formula; space group; system; method; remark; result
AlN(0001), with three F for every four top Al atoms; -; F atom (bonded to Al of the surface) of reacted CF2 (split into C (on Al and N) and 2 × F (on Al)), coverage 1.00 per nm²; r2SCAN ΔSCF on r2SCAN+rVV10 geometries; "not checked against measurements; the slab has an unscreened polarization field; other products may be lower"; "chemical shift ΔE_b of the fluorine 1s binding energy relative to fluorine bonded to carbon in CF₂ vapour -4.87 eV; initial-state contribution to the F 1s core-level shift relative to F bonded to C in gas-phase CF₂ -3.05 eV; screening contribution to the F 1s binding energy shift with respect to F bound to C in gaseous CF₂ -1.82 eV"
2×1-reconstructed Si(100) slab with both atoms of every dimer singly F-terminated; -; "F atom (bonded to Si of the surface; one of 3 alike) of reacted NF3 (split into N (on Si) and 3 × F (on Si)), at a coverage of 0.85/nm²"; PBEsol ΔSCF on r2SCAN+rVV10 geometries; "not checked against measurements; other products may be lower"; chemical shift ΔE_b of the fluorine 1s binding energy relative to fluorine bonded to nitrogen in NF₃ vapour -1.80 eV
wurtzite GaN; P63mc; F on N's site next to S on N's site, charge +1, atom: F with 3 Ga at 1.92 to 2.41 Å, part of the defect; r2SCAN ΔSCF; such values missed their lab check, which had only other elements; "F 1s core-level binding energy shift relative to substitutional F on the N site in charge state +2 -1.38 eV; initial-state F 1s binding-energy shift with respect to the F_N defect with charge +2 -1.70 eV; F 1s XPS shift due to final-state effects (referenced to fluorine substituting for nitrogen in the +2 charge state) 0.32 eV"
fluorinated monoclinic HfO2(001), with 7.6 bridging F per nm²; -; F atom (bonded to C, and to Hf of the surface) of intact adsorbed CHF3, coverage 0.95 per nm²; HSE06 ΔSCF on r2SCAN+rVV10 geometries; "not checked against measurements; one of several forms of this termination; the surface is metastable, as it has a lower form"; chemical shift ΔE_b of the fluorine 1s binding energy relative to fluorine bonded to carbon in CHF₃ vapour -0.66 eV
hydroxylated monoclinic ZrO2(-111), with 4.5 bridging OH per nm²; -; F atom (bonded to Zr of the surface) of intact adsorbed ClF3, coverage 0.75 per nm²; PBEsol ΔSCF on r2SCAN+rVV10 geometries; "not checked against measurements; at best metastable, as a reacted form is lower"; F 1s XPS chemical shift with respect to the F atom of gas-phase ClF₃ that is bound to Cl and lies 1.71 Å from its non-hydrogen neighbour -3.58 eV